Simulation summary

BiSc$_2$KO$_6$ [R3], at 8 GPa by DFT (PBEsol) (remark: without LO-TO splitting) => top zone-centre optical mode 714 cm^-1
AlBAsSb [Pmm2], +1% biaxial strain in the (001) plane by DFT (PBEsol) (remark: without LO-TO splitting) => top zone-centre optical mode 550 cm^-1
half-Heusler RuZrTe, +1.6% uniaxial strain along [111] by revTPSS => strain-induced change in total energy 2.632 meV/atom, longitudinal stress in uniaxial tension (+) or compression (−) 2.590 GPa
KLiSe [P-6m2] by WC (remark: without LO-TO splitting) => top zone-centre optical mode 399 cm^-1
PbTl$_2$I$_3$Cl [Cm] by SevenNet-0 (machine-learned potential) (remark: doubtful: it relaxed to a cell whose proportions differ from the given one's by over 8%) => compression modulus 10 GPa
CdK$_2$SiTe$_4$ [I-42m] by DFT (PBEsol) (remark: doubtful) => static ε$_r$ 10.8
ScCsSe$_2$ [R-3m] by vdW-DF-C09 => computed band gap 1.25 eV
Sc$_2$TeS [R-3m] by DFT (PBEsol) => single-crystal elastic constant C13 60.55 GPa, single-crystal elastic constant C33 151.6 GPa, single-crystal elastic constant C44 65.87 GPa, intraband plasma frequency ω$_p$ (isotropic average) 2.293 eV, ω$_p$ (basal plane) 2.701 eV, orientation-averaged ρλ product 33.72 10⁻¹⁶ Ω m²
InCu$_7$ [Fm-3m] by PET-MAD-S 1.6 (machine-learned potential) => lowest Γ-point phonon frequency excluding acoustic modes (imaginary reported as negative) 90.58 cm^-1
CaLaN4 [C2], on the lattice of SrLaN4 by DFT (r2SCAN) => mean density of states in a window of roughly ±0.2 eV centred on E$_F$ 0.506 states/eV per atom, intraband plasma frequency ω$_p$ (isotropic average) 4.547 eV, orientation-averaged ρλ product 12.49 10⁻¹⁶ Ω m²
titanium aluminide (TiAl) [Cm] by DFT (r2SCAN) => average first-shell bond length around the Ti site 2.899 Å
gallium tantalate (GaTaO$_4$) [Cmmm] by DD-r2SCANH => computed lowest direct bandgap 4.150 eV